Computed values

With r²SCAN+rVV10, we obtain for one H2 molecule in Si3N4 with an amorphous structure (remark: not checked against measurements; a learned potential made the glass; for the intact gas, which may also react with the glass; in some cells the gas reacts beyond the saddle) a median of ETS − E_gas for permeation over 5 cells (TS: highest point of the easiest path through the glass, gas: free-gas reference state) of 2.74 eV, an E_top − E_gas for permeation, ZPE included (highest point of the easiest path through the glass above the free-gas level, 5-cell median) of 3.00 eV, a median Ea for diffusion (highest transition state on the easiest route through the glass vs. the most stable site, n = 5 cells) of 2.73 eV and an E_diff incl. ZPE (top of easiest path through the glass vs. lowest site, median of 5 cells) of 2.86 eV.